isolated slab with 6 metal-atom layers built from bulk ferroelectric Pca21 ZrO2 in the (100) orientation, polar axis c, 1×2 cell, bare, 1 Al for Zr and 1 F for O per 51 Å² cell, dopants in the outermost cation layer
functional: r2SCAN on r2SCAN+rVV10 geometries
remark: not checked against measurements; the doped film is only metastable
energy of solution per Al ion, corundum and HF taken up, monoclinic ZrO2 and H2O given off: -1.530 eV per Al
Δ(E_vac,near − E_vac,far) on doping (faces near to and far from the dopants): 0.79 eV

isolated slab with 6 metal-atom layers built from bulk ferroelectric Pca21 HfO2 in the (111) orientation, P along c, 1 × (+OH⁻ positive face, +H⁺ negative face), 2 Al-for-Hf substitution and 1 V_O per 45 Å² surface cell, dopants in the first cation layer at the P-head face
functional: r2SCAN on r2SCAN+rVV10 geometries
remark: not checked against measurements; includes a lasting rearrangement of the host
E_sol(Al) w.r.t. α-Al₂O₃ and monoclinic HfO2: 0.433 eV per Al